## SrPd2Si in Cmcm
r²SCAN results
remark: elastically unstable
stiffness matrix element C44: 12.4 GPa
stiffness matrix element C55: 41.7 GPa
stiffness matrix element C66: -0.9 GPa